Computed values

Formula; Space group; Functional; Result
trigonal RuLiKCl6; P-31c, No. 163; r2SCAN+rVV10; volume 26 Å³/atom
trigonal KRb2At3; P-3m1, No. 164; r2SCAN+rVV10; "mean Bader charge (Rb) 0.81 e; mean Bader charge (K) 0.82 e; mean Bader charge (At) -0.81 e"